Simulation summary

Formula & System & Method & Remark & Built-in potential difference at zero D field (electron SBH, top minus bottom) [V] \\
\hline
shorted FeCAP made of (001)-oriented Pca21 Hf$_{0.5}$Zr$_{0.5}$O$_2$ and Mo(110) electrodes & 8 cation planes thick, ordered alloy, bcc Mo strained to fit the film, abrupt single-domain model, polarization counted from cubic fluorite, with 1/6 O removed for each outermost cation at its top interface & TASK on r2SCAN+rVV10 geometries & not checked against measurements; such voltages were far off in lab checks, mostly with the wrong sign & 0.08 \\